Computed values

* Si1 Ta1 V1 [No. 129]: r2SCAN plasma frequency 4.18 eV, rms band velocity at the Fermi level 4.48 ×10⁵ m/s, bulk resistivity × electron mean free path 13.3 ×10⁻¹⁶ Ω m², plasma frequency along the direction where it is lowest 4.05 eV, highest plasma frequency ω_p in any direction 4.44 eV, ρλ product along the best axis 12.0 ×10⁻¹⁶ Ω m²